Relaxed structures from a DFT study of the reaction Ni(CO)4* → Ni(CO)3* + CO* on Al/Ni-terminated NiAl(110) precovered with 10.7 H per nm²

They can include metastable forms and reference structures, such as a clean host or a free molecule. Learned potentials proposed many of the starting structures, and made any amorphous part.

A slab (Al32H10Ni32), relaxed in rev-vdW-DF2 with the first 32 atoms held:
74
Lattice="9.9787 0 0 -3.3262 9.408 0 0 0 25" pbc="T T F"
Ni 0 0 6
Al 2.495 0 6
Ni 4.989 0 6
Al 7.484 0 6
Al -0.832 2.352 6
Ni 1.663 2.352 6
Al 4.158 2.352 6
Ni 6.652 2.352 6
Ni -1.663 4.704 6
Al 0.832 4.704 6
Ni 3.326 4.704 6
Al 5.821 4.704 6
Al -2.495 7.056 6
Ni 0 7.056 6
Al 2.495 7.056 6
Ni 4.989 7.056 6
Al 0.832 1.176 8.037
Ni 3.326 1.176 8.037
Al 5.821 1.176 8.037
Ni 8.316 1.176 8.037
Ni 0 3.528 8.037
Al 2.495 3.528 8.037
Ni 4.989 3.528 8.037
Al 7.484 3.528 8.037
Al -0.832 5.88 8.037
Ni 1.663 5.88 8.037
Al 4.158 5.88 8.037
Ni 6.653 5.88 8.037
Ni -1.663 8.232 8.037
Al 0.832 8.232 8.037
Ni 3.326 8.232 8.037
Al 5.821 8.232 8.037
Al 2.48 0.051 10.002
Al 4.169 2.351 10.021
Al 5.828 4.666 10.008
Ni -0.039 7.1 10.025
Al 4.149 9.371 10.034
Ni -0.007 0.036 10.108
Ni 4.974 0.001 10.06
Ni 6.71 2.343 10.133
Al -0.815 2.378 10.133
Ni 1.66 2.374 10.096
Ni -1.65 4.712 10.128
Al 0.828 4.746 10.131
Ni 3.334 4.67 10.057
Al 2.462 7.026 10.075
Ni 4.956 7.023 10.061
Al 7.46 7.07 10.067
Ni 3.325 1.217 12.041
Ni 5.036 3.464 12.041
Ni 6.567 5.748 11.991
Ni -1.619 8.412 11.982
Ni 8.251 0.909 12.113
Al 5.81 1.144 12.089
Al 2.49 3.582 12.1
Al 4.165 5.849 12.096
Al -0.94 6.072 12.112
Al 5.887 8.091 12.119
Ni 3.306 8.19 12.08
Al 0.798 8.277 12.065
Al 0.707 1.308 12.185
Al 7.57 3.463 12.184
Ni 0.057 3.835 12.372
Ni 1.747 5.973 12.355
H 2.175 0.306 12.983
H 3.905 2.545 12.978
H 6.053 4.488 13.001
H 7.131 0.089 13.051
H 2.13 7.437 13.101
H 0.427 5.313 13.16
H 9.306 0.976 13.312
H 1.013 2.932 13.281
H 2.801 5.185 13.28
H -1.152 3.631 13.421
